First-principles data

formula  system  theory  remark  nearest surface Al distance from adsorbate Mo [Å]  nearest surface Al distance from adsorbate Cl [Å]  nearest surface Al distance from adsorbate O [Å]  r<sub>max</sub>(Mo–Cl), adsorbate-internal bonds [Å]  Mo–O bond length in the adsorbate [Å]
MoOCl4 adsorbed on Mo(110) precovered with 14.3 Al per nm²  1.12 nm² cell  rev-vdW-DF2  it may split as it lands  2.60  2.32  1.88  2.57  1.99